DFT results

tantalum boride Ta$_{3}$B$_{2}$ in #127, -4.5% equibiaxial strain in (110)
functional: DFT (LDA)
mean density of states in a window of roughly ±0.2 eV centred on E$_{F}$: 0.277 states/eV per atom

CoIrNi2Cu2 in C2/m
functional: DFT-PBEsol
net magnetic moment μ: 0.47 Bohr magnetons per atom

SrPb2Te3 in Immm, on the lattice of SrSn2Te3
functional: DFT-r2SCAN
bulk elastic modulus: 48 GPa

tin telluride SnTe in #194, constrained to the PbTe lattice
functional: DFT-r2SCAN
avg. NN distance r$_{NN}$: 3.288 Å
mean distance between the tin site and the 6 closest atoms: 3.288 Å